## surface obtained by adding 1.5 O atoms per nm² to bare Cu(111), recoil ejection of CuO from the surface, outward-normal kick to the whole CuO group incl. shared ligands, 9 Cu-Cu and 2 O-Cu bonds to the surface, Cu 1.09 Å below the highest atom, 0.66 nm² cell, 0 K, single trajectory at 7.744 eV recoil
r2SCAN molecular dynamics results
upward displacement of the CuO after 13.43 fs: 0.570 Å
upward displacement of the CuO after 26.17 fs: 1.05 Å
upward displacement of the CuO after 41.91 fs: 1.56 Å
upward displacement of the CuO after 61.77 fs: 2.06 Å
upward displacement of the CuO after 81.8 fs: 2.56 Å
upward displacement of the CuO after 100.89 fs: 3.03 Å